Calculated properties

Q: What does DFT (LDA) give for the (010) face of Ga4N3As (Cm) (5.0 Å film)?
A: The EA is 4.7 eV.

Task: estimate the rVV10 result for a two-dimensional crystal of ZrSnS3Se (Cm) (1 layer) (remark: doubtful: the smearing may have much effect on the result).
Answer: EA 6.3 eV

Task: estimate the HLE16 result for a sheet of WSTe.
Answer: EA 5.0 eV

Q: What does DFT-PBEsol give for the (11-20) surface of InAl2NAs2 (P3m1) (3.9 Å film)?
A: The EA is 3.7 eV.

Task: estimate the DFT (LDA) result for the (010) face of Ag2TeS2Se (Cmc2_1) (12.6 Å film).
Answer: EA 4.5 eV

Q: What does rev-vdW-DF2 give for a two-dimensional crystal of ZrSeHI (R3m) (1 layer) (remark: doubtful)?
A: The EA is 2.9 eV.

In experiments on MgO (Fm-3m), the electron affinity is 1 eV.
Q: What does DFT-PBEsol give for the (11-20) face of magnesium oxide MgO (P6_3mc) (4.9 Å film)?
A: The EA is 2.7 eV.

Q: What does DFT (LDA) give for the (110) face of barium tin telluride BaSn2Te3 (Pmc2_1) (8.2 Å film)?
A: The EA is 3.4 eV.

Task: estimate the AM05 result for the (110) surface of BaCrO4 (I41/amd) (8.3 Å film).
Answer: EA 3.9 eV

Q: What does DFT-PBEsol give for the (001) face of indium bromide InBr2 (Pnna) (10.3 Å film)?
A: The EA is 4.0 eV.

Task: estimate the HSE06+D3 result for a two-dimensional crystal of cadmium aluminum chloride CdAlCl4 (P-1) (1 layer).
Answer: EA 3.0 eV

Q: What does DFT-HSE06 give for the (010) face of Li2PbGeS3Se (Cm) (18.4 Å film)?
A: The EA is 2.8 eV.

Task: estimate the DFT (LDA) result for the (110) face of Cu2SiO3 (Cmc2_1) (14.0 Å film).
Answer: EA 5.2 eV

Task: estimate the DFT-r2SCAN result for the (001) face of ordered LiTe0.5S1.5 (P2_1/c) (11.5 Å film).
Answer: EA 4.4 eV

Task: estimate the DFT-PBEsol result for the (10-10) face of potassium rhodium telluride KRhTe2 (P-3m1) (17.7 Å film).
Answer: EA 3.7 eV

Q: What does DFT (LDA) give for the (101) face of RbSrCl2Br (P4/mbm) (7.0 Å film) (remark: doubtful: the cells may differ in a second way, such as a distortion that only some of them made, so their differences needn't come from the stated change)?
A: The EA is 2.0 eV.